At the Boltzmann equation in r2SCAN level, Cd3Sb2O8 in C2/m shows an off-diagonal share of the lattice thermal conductivity at 300 K from r2SCAN Boltzmann transport of 4.89 %, a ratio of maximum to minimum directional lattice thermal conductivity at 300 K from the Boltzmann transport equation with the r2SCAN functional of 1.78, a r2SCAN BTE phonon thermal conductivity κph in the direction of poorest heat conduction at 300 K of 4.59 W/(m K), an average frequency-normalised phonon broadening at 300 K at the r2SCAN level of 1.9 % and a directionally averaged lattice contribution to the thermal conductivity at 300 K (DFT, r2SCAN) of 6.57 W/(m K).